Computed values

| crystal | symmetry | system | method | remark | result |
|---|---|---|---|---|---|
| MoCrO₆ | Amm2 | on the lattice of WMoO6 | rev-vdW-DF2 | doubtful | average nearest-neighbor distance ⟨d_NN⟩ 1.773 Å; mean distance d_avg of the 5 nearest atoms from the Cr site 1.846 Å |
| NbZrHf₂O₈ | Pmm2 | +2% uniaxial strain along [100], other dimensions held | DFT-PBEsol | - | average nearest-neighbor distance ⟨d_NN⟩ 2.063 Å; shortest Zr–neighbor distance in the first coordination shell 2.071 Å; longest Zr–X distance (X = first-shell neighbor) 2.087 Å |
| AuCu3-type Pt₃Lu | - | on the lattice of NdPt3 | DFT-PBEsol | - | average nearest-neighbor distance ⟨d_NN⟩ 2.902 Å; mean distance d_avg of the 12 nearest atoms from the Lu site 2.902 Å |
| Ti₂CaBaO₆ | Cm | on the lattice of BaSrTi2O6 | DFT-PBEsol | - | average nearest-neighbor distance ⟨d_NN⟩ 2.017 Å; mean distance d_avg of the 12 nearest atoms from the Ca site 2.760 Å |
| Ge2Sn3SiN8 | Pm | +1.5% biaxial strain in the (100) plane, other dimensions held | DFT-r2SCAN | - | average nearest-neighbor distance ⟨d_NN⟩ 1.877 Å; shortest N–neighbor distance in the first coordination shell 1.739 Å; longest N–X distance (X = first-shell neighbor) 2.105 Å |
| Nb₂AsP | Imm2 | -2.25% biaxial strain in the (001) plane, other dimensions held | DFT-PBEsol | - | average nearest-neighbor distance ⟨d_NN⟩ 2.502 Å; shortest P–neighbor distance in the first coordination shell 2.482 Å; longest P–X distance (X = first-shell neighbor) 2.502 Å |
| WMoN2 | P-3m1 | on the lattice of TaMoN2 | DFT-PBEsol | - | average nearest-neighbor distance ⟨d_NN⟩ 2.187 Å; mean distance d_avg of the 6 nearest atoms from the W site 2.184 Å |
| sinoite (Si₂N₂O) | - | +2% uniaxial strain along [001], other dimensions held | DFT-PBEsol | - | average nearest-neighbor distance ⟨d_NN⟩ 1.675 Å; shortest N–neighbor distance in the first coordination shell 1.736 Å; longest N–X distance (X = first-shell neighbor) 1.741 Å |
| Ni₄Pd₄PtFe₃ | Pmm2 | +1.5% shear strain between [100] and [010] | DFT-PBE | - | average nearest-neighbor distance ⟨d_NN⟩ 2.577 Å; shortest Pd–neighbor distance in the first coordination shell 2.632 Å; longest Pd–X distance (X = first-shell neighbor) 2.786 Å |
| ZnCdGeO₄ | Imma | on the lattice of CdZnSnO4 | DFT-PBEsol | - | average nearest-neighbor distance ⟨d_NN⟩ 1.953 Å; mean distance d_avg of the 4 nearest atoms from the Ge site 1.836 Å |
| Ni₂Co₃Si₁₀ | Immm | -3% biaxial strain in the (100) plane, other dimensions held | DFT-PBE | - | average nearest-neighbor distance ⟨d_NN⟩ 2.251 Å; shortest Si–neighbor distance in the first coordination shell 2.232 Å; longest Si–X distance (X = first-shell neighbor) 2.660 Å |
| Ga₄Br₇ | R3̄m | +1.5% biaxial strain in the (0001) plane, other dimensions held | DFT-r2SCAN | - | average nearest-neighbor distance ⟨d_NN⟩ 2.571 Å; shortest Br–neighbor distance in the first coordination shell 2.327 Å; longest Br–X distance (X = first-shell neighbor) 2.555 Å |